DFT results

| Crystal | Symmetry | System | Theory | Remark | Result |
|---|---|---|---|---|---|
| monoclinic HfO2 | P21/c | Mg on Hf's site next to Si on Hf's site, charge -1, spin 1/2, about C1 symmetry, nucleus: Si with 5 O at 1.67 to 1.84 Å, part of the defect, 1.72 Å from the atom with the most spin | r2SCAN on HSE06 geometries | this charge is never the stable one; the isotropic part lacks core polarization | isotropic ²⁹Si hyperfine coupling a 22.4 MHz; axial ²⁹Si hyperfine coupling b (A∥ = a + 2b) -0.43 MHz |
| the sublimation Li2(C11H26N3)2(s) → Li2(C11H26N3)2(g) (C11H26N3 has SMILES CN(C)CCN(C)CC[N-]C(C)(C)C) | - | molecular crystal, space group P21/c, 4 formula units per primitive cell, an ordered model of a disordered crystal | r2SCAN+rVV10//rev-vdW-DF2 | the same calculation in rev-vdW-DF2 missed its lab check on differences between like compounds | static sublimation energy (no vibrations) 141.0 kJ/mol; sublimation enthalpy at 298 K (estimated as the static energy minus 2RT) 136.0 kJ/mol |
| aluminum nitride | - | complex of an Y-on-Al substitution and the N self-interstitial, charge +1, spin 1, about C1 symmetry, nucleus: Y with 6 N at 2.14 to 2.64 Å, part of the defect, 2.31 Å from the atom with the most spin | HSE06 | the isotropic part lacks core polarization | principal ⁸⁹Y hyperfine value (smallest in size) 2.38 MHz; principal ⁸⁹Y hyperfine value (middle in size) 8.81 MHz; principal ⁸⁹Y hyperfine value (largest in size) 9.11 MHz |
| ordered Hf0.5Zr0.5O2 | Pc | complex of a Mg-on-Hf substitution and the H interstitial, M_tot = 1 μ_B at q = -2, M_tot = 0 μ_B at q = -3 | r²SCAN | one charge is never the lowest (negative U); the pair isn't bound at some charges; one vibration describes it poorly; the host also self-traps holes; from an extrapolated curve; such barriers missed their lab check, and real ones can be far lower | classical capture barrier from the configuration-coordinate curves (hole capture at charge -3) 0.08 eV; Marcus capture barrier (hole capture at charge -3) 0.00 eV |
| Pt(CH3)2(CO)2* → Pt(CH3)2(CO)* + CO* on Pt(111) | - | - | r2SCAN+rVV10//rev-vdW-DF2 | this method puts whole depositions too far uphill | reaction energy (each species adsorbed separately) -0.38 eV |
| Nb(110) (clean surface) | - | ordered monolayer of the amine C12H27N (R-NH2 → RNH2*, R = dodecyl), molecules packed at 4.34 per nm², 1 to a cell | rev-vdW-DF2 | - | number of gauche bonds in the tails 0 per cell; mean number of bonds to the surface 1 per molecule; bond length from the molecule's N to the surface's Nb 2.37 Å |
| a-In-Ga-O (cation ratio In:Ga = 1:2) | - | O atom (bonded to 1 In and 2 Ga; 3.92 Å from the defect) at an O vacancy (charge +2; the missing O was bonded to 3 Ga; nearest metals Ga at 1.9 Å, Ga at 2.1 Å, Ga at 2.4 Å, Ga at 3.1 Å and In at 3.3 Å) | HSE06 on r2SCAN geometries | such values missed their lab check; a learned potential made the glass | quadrupole coupling C_Q of ¹⁷O 6.19 MHz |
| hexagonal lanthana | - | complex of a Hf-on-La substitution and a Hf-on-La substitution, lowest formation energy configuration for each q | HSE06 | depends on the cell's size; not checked against measurements | lowest principal value of the elastic dipole (positive if it expands the crystal) (charge -2, Fermi level at the valence band top) -3.3 eV; middle principal value of the elastic dipole (positive if it expands the crystal) (charge -2, Fermi level at the valence band top) 3.6 eV; highest principal value of the elastic dipole (positive if it expands the crystal) (charge -2, Fermi level at the valence band top) 8.5 eV |
| a-InGaZnO (In:Ga:Zn = 2:1:3) | - | O atom (bonded to 2 In, 1 Ga and 1 Zn; 3.72 Å from the defect) at interstitial H (charge -1; as a hydroxyl; nearest metals In at 2.5 Å, In at 2.5 Å, Zn at 2.9 Å, In at 2.9 Å and Zn at 3.0 Å) | r²SCAN | such values missed their lab check; a learned potential made the glass; metals trap two of the electrons, and in HSE06 such forms are almost never as stable as charge +1; includes a lasting rearrangement of the glass | quadrupole coupling C_Q of ¹⁷O -2.29 MHz; field-gradient asymmetry η 0.34 |
| a single Pd adatom on Ta(100) | - | - | PBEsol | the same calculation in r2SCAN+rVV10 missed its lab check on barriers | hopping diffusion barrier in the easiest direction 1.219 eV |
| 4H-SiC | P63mc | interstitial Al, 4H polytype, charge +1, no free-carrier scattering, 1e20 defects/cm³ | PBEsol (partly with r2SCAN force constants) + T-matrix and Boltzmann transport | the same calculation in r2SCAN missed its lab check on dopants that give free carriers; the defect's scattering is probably a little low; from a small supercell, whose images affect the defect strongly | mean phonon-defect scattering rate (2 THz) 0.48 ns⁻¹; mean phonon-defect scattering rate (3 THz) 3.6 ns⁻¹; mean phonon-defect scattering rate (4 THz) 34 ns⁻¹; mean phonon-defect scattering rate (6 THz) 74 ns⁻¹; mean phonon-defect scattering rate (8 THz) 150 ns⁻¹; mean phonon-defect scattering rate (12 THz) 180 ns⁻¹ |
| the aqueous cleavage of the Ge-Ge bond of Ge(OH)F2-GeH3 (a cluster model of germanium) by F⁻ | - | 3 further explicit waters, etchant at 1 mol/L, associative path | ωB97M-V/C-PCM//B3LYP-D4 | this method missed its lab check | Gibbs energy of the product complex relative to the separated reactants (25 °C) -25.9 kJ/mol |
| structurally amorphous Ru72W18N10 | - | melt-quenched, frozen ions | PBEsol + Kubo-Greenwood | the same calculation in r2SCAN missed its lab check on glasses; a learned potential made the glass | residual resistivity 112 μΩ cm |
| HfF4(100) surface | - | reaction Hf(OH)2* + 2 F* → Hf vacancy + HfF2(OH)2(g) at a top Hf atom (originally bonded to 6 F), cell area 1.52 nm² | HSE06-D3(BJ)//r2SCAN+rVV10 | not checked against measurements | desorption energy of the etch product 3.78 eV |
| cubic dysprosia | - | Co-on-Dy substitution, 8a site, CN = 6 (O), d_avg = 2.28 Å | DD-RSH-CAM | this method missed its lab check on levels | emission width at 300 K (electron capture at charge 0) 0.77 eV |
| a-In-Zn-O (cation ratio In:Zn = 1:2) | - | O atom (bonded to 1 In and 3 Zn; 2.67 Å from the defect) at an O vacancy (charge +2; the missing O was bonded to 2 In and 1 Zn; nearest metals In at 2.1 Å, Zn at 2.2 Å, In at 2.3 Å, Zn at 2.6 Å and Zn at 3.2 Å) | r²SCAN | such values missed their lab check; a learned potential made the glass | quadrupole coupling C_Q of ¹⁷O -2.76 MHz; field-gradient asymmetry η 0.54 |
| amorphous InGaZnO4 with an amorphous SiO2 overlayer (model #2) | - | Si atom (bonded to 4 O at 1.58 to 1.72 Å; 2.9 Å from the defect's centre; 1.3 Å into the amorphous SiO2 from the interface) at an O vacancy (charge +2; 2.9 Å into the amorphous SiO2 from the interface) in a stack | HSE06 ΔSCF | atoms' shifts narrowly missed their lab check; one small model of the interface; includes a wider rearrangement of the stack; atoms move off their sites; the frozen core made Si's shifts 12% too large in test molecules; not converged with the cell's size | core-level Si 2p binding-energy shift (relative to the mean line inside the amorphous SiO2 without the defect) 1.29 eV |
| GaAlSb2 | P-4m2 | interstitial Si, an ordered alloy | DD-RSH-CAM | a lower state may be missing; spin-orbit coupling matters here, and is left out; this method missed its lab check | transition level above valence band (+2/0) 0.69 eV; transition level below conduction band (+2/0) 0.47 eV |
| rhombohedral yttrium oxyfluoride | R-3m | Br-on-F substitution | r2SCAN with HSE06 band edges + a polaron self-interaction correction | a charge may not be stable; such peaks were too low in GaN | emission peak if radiative (electron capture at charge +1) 3.83 eV |
| CuAl2 | I4/mcm | randomly placed Mg atoms on Al sites, 11.9 per 100 lattice sites, or 18% of the Al sites | LDA on PBEsol geometries | - | density of states at the Fermi level 0.35 states/(eV atom) |
| reaction Ir(EtCp)(CO)2* + O* → Ir(EtCp)(CO)* + CO2* on Ir(111) | - | - | harmonic transition-state theory on optB88-vdW//rev-vdW-DF2 | the same calculation in rev-vdW-DF2 missed its lab check on barriers; an adsorbate's ring lies on the surface, and has nearly left its metal; only an estimate, as no saddle converged | log10 of the forward rate constant in s⁻¹ (200 °C, per site at unit coverages) 7.2; log10 of the forward rate constant in s⁻¹ (300 °C, per site at unit coverages) 8.4; log10 of the forward rate constant in s⁻¹ (400 °C, per site at unit coverages) 9.3 |
| monoclinic zirconium dioxide | - | complex of a Ti-on-Zr substitution and the O self-interstitial, charge -2, atom: O with 3 Zr at 2.07 to 2.20 Å and 5 O at 2.38 to 2.63 Å, part of the defect | r²SCAN | - | Bader charge of O (ground state) -1.27 e |
| a-In-Ga-O (cation ratio In:Ga = 2:1) | - | O atom (neighbours Ga at 1.91 Å (which has 6 O), In at 2.06 Å (5 O), In at 2.12 Å (6 O)), melt-quench model no. 5, without defects, 1 eV smearing, energy calibration from the experimental ZnO peak position | r2SCAN with a full core hole | not checked against measurements; a learned potential made the glass | peak cross-section of the O K-edge absorption (1st of 4 peaks) 0.82 Mb; peak cross-section of the O K-edge absorption (2nd of 4 peaks) 0.72 Mb; peak cross-section of the O K-edge absorption (3rd of 4 peaks) 0.79 Mb; peak cross-section of the O K-edge absorption (4th of 4 peaks) 0.36 Mb |
| amorphous phase of InGaZnO4 (3 K/ps quench) | - | O atom (neighbours Zn at 1.91 Å (which has 4 O), Zn at 1.97 Å (4 O), In at 2.02 Å (6 O)), no defects, quench no. 2, restructured to lower energy, spectral broadening 1 eV, energy calibration based on the experimental peak position of ZnO | r2SCAN with half a core hole | such values missed their lab check; a learned potential made the glass | peak energy of the O K-edge absorption (5th of 5 peaks) 546.6 eV |
| zinc-blende ZnS | F-43m | complex of an Ag-on-Zn substitution and a vacancy on the Zn sublattice, charge -1, atom: S with 1 S at 2.15 Å and 2 Zn at 2.38 Å, 1.8 Å from the defect | PBEsol ΔSCF on r2SCAN geometries | such values missed their lab check, which had only other elements | core-level S 2p binding-energy shift (relative to the perfect crystal) 0.24 eV |
| adsorbate-free Co (0001) facet | - | C atom (in CO; bonded to O, and to Co of the surface) of the adsorbed product of the step CCTBA → CO* + C11H10Co2O5* (CCTBA dissociates at its Co-C bond), surface concentration Γ = 1.19 nm⁻² | r2SCAN+rVV10 | the product may have lower forms | bond length C-O 1.16 Å; bond length C-Co (to the surface) 1.76 Å; height above the adsorbate-free surface's top heavy atom 1.7 Å |
| bare anatase TiO2(101) | - | ordered monolayer of the phosphonic acid C11H26NO3P (R-PO(OH)2 → RPO3H* + H*, R = 11-aminoundecyl, H* on a surface anion), 5.17 molecules per nm², 2 per cell | optB88-vdW on rev-vdW-DF2 geometries | not checked against measurements; protons moved, so the layer isn't quite the equation's product | reaction energy per molecule (from the uncoated surface and the gas, negative if favourable) -3.40 eV |
| the reactant complex of the gas-phase ligand exchange Ni(CH2CHCH2)2 + Ga(CH3)3 → Ni(CH2CHCH2)(CH3) + Ga(CH2CHCH2)(CH3)2 | - | singlet | r2SCAN-D4//ωB97X-D3(BJ) | not checked against measurements | enthalpy at 298 K relative to the separated reactants -28.1 kJ/mol |
| La2Si2O7 in non-crystalline form | - | reaction Si-O + HF → Si-F + H-O of one molecule with one Si-O bond, in the reactant complex for cleavage of one typical Si–O bond (length 1.66 Å, Si–O–Si angle 118°, Si center bound to 4 O, departing O to 2 Si) | r2SCAN+rVV10 | a learned potential made the glass; other bonds change too | distance from the attacked Si to the leaving O 1.68 Å; distance from the attacked Si to the molecule's F 2.69 Å; distance from the molecule's F to the transferred H 0.99 Å; distance from the leaving O to the transferred H 1.46 Å |
| diffusion of the N self-interstitial along the Σ13 (510)[001] symmetric tilt grain boundary in rock-salt TiN | - | - | RPBE | not checked against measurements | segregation energy from the same defect in bulk TiN (negative if bound) -4.33 eV |
| SiO2(101) (α-cristobalite, 4.9 single silanols/nm²) | - | reaction O-Si(OEt)3* + H2 → O-SiH(OEt)2* + EtOH (co-reactant's ligand exchange; following O-H* + Si(OEt)4 → O-Si(OEt)3* + EtOH; the grafted Si is bonded to one O of the surface), simulation cell of area 1.63 nm² | r2SCAN+rVV10 | - | highest occupied level of the slab (before the step, relative to vacuum) -7.14 eV; lowest unoccupied level of the slab (before the step, relative to vacuum) -1.09 eV; change in the cell's outward dipole (at the transition state, from the surface before the step) 0.21 e Å |
| SiH(CH3)3* → SiH(CH3)2* + CH3* on N(CH3)2-precovered Mo(110) (4.5 N(CH3)2/nm²) | - | A = 1.12 nm² | harmonic transition-state theory on RPBE//rev-vdW-DF2 | the layer rearranges into a higher form than its reference, and a lower one may exist; the barrier may be too low, as DFT didn't follow the whole path; may be too fast, as any rise to the separated fragments isn't counted; the reactant is unbound in this method, so this means little | log10 of the forward rate constant in s⁻¹ (200 °C) -17.6; log10 of the forward rate constant in s⁻¹ (300 °C) -12.4; log10 of the forward rate constant in s⁻¹ (400 °C) -8.8 |